1. Fe2Co2Al7 in C2/m: r2SCAN meta-GGA site-projected magnetic moment of Fe 2.00 Bohr magnetons, site-projected magnetic moment of Co 0.91 Bohr magnetons